lutetium scandate (space group R3m) by DFT (PBE) => mh* (harmonic average over directions) 0.898 m_e
SnWO5 (space group Pmm2) by DFT (PBEsol) (remark: doubtful: the gap is so narrow that the bands may be inverted) => mh* (harmonic average over directions) 2.481 m_e